Computed values

Pd3NiSr4B4N4 (space group Pm) by r²SCAN → magnetic moment 0.00 Bohr magnetons per atom
Bi2SnIn4Te (space group I-42m) by r2SCAN+rVV10 → magnetic moment 0.00 Bohr magnetons per atom
Au3CuLa2 (space group Imm2) by r²SCAN → magnetic moment 0.00 Bohr magnetons per atom
Ag10Te (space group I4/mmm) by r2SCAN+rVV10 → magnetic moment 0.00 Bohr magnetons per atom
Tl2Ge6S7 (space group Cm) by vdW-DF3-opt2 → magnetic moment 0.00 Bohr magnetons per atom
BiLaO3 (space group P-43m) by r2SCAN+U → magnetic moment 0.00 Bohr magnetons per atom
Al2Co3O8 (space group R-3m) by r²SCAN → magnetic moment 0.08 Bohr magnetons per atom
TaNi3Li3O7 (space group R3) by r2SCAN+U+rVV10 → magnetic moment 0.00 Bohr magnetons per atom